Compound	Symmetry	Theory	Remark	Result	expt.
Sn (elemental tin)	Pm-3n, No. 223	PBEsol	without LO-TO splitting	maximum zone-center phonon frequency (no LO-TO splitting) 157 cm⁻¹	Sn (β-Sn, I41/amd): highest zone-centre phonon 132.5 cm⁻¹ (Γ5 mode, neutron scattering)
KLaIn2Br6	R3, No. 146	PET-OMat-S (machine-learned potential)	-	elastic stiffness coefficient c44 4.01 GPa; Poisson's ratio νH in the Hill approximation 0.370; polycrystalline longitudinal sound velocity 2.082 km s⁻¹; polycrystalline shear wave velocity 0.944 km s⁻¹; Debye characteristic temperature from elastic data 91.29 K	-
Zn2InAl2	I4/mmm, No. 139	LDA	-	theoretical energy gap 0.00 eV	-
WNbCSn	P-6m2, No. 187	PBEsol	-	formation energy -0.19 eV atom⁻¹	-
Sc4P3S	Pm-3m	LDA	-	formation energy -1.84 eV atom⁻¹	-
Mg2ZrCu	I4/mmm, No. 139	PET-OMat-S (machine-learned potential)	-	formation energy -0.07 eV atom⁻¹	-
Zn4Si	I-42m, No. 121	r2SCAN+D3(BJ)	-	formation energy 0.32 eV atom⁻¹	-
LaYO2	R-3m, No. 166	PBEsol	-	formation energy -2.90 eV atom⁻¹	-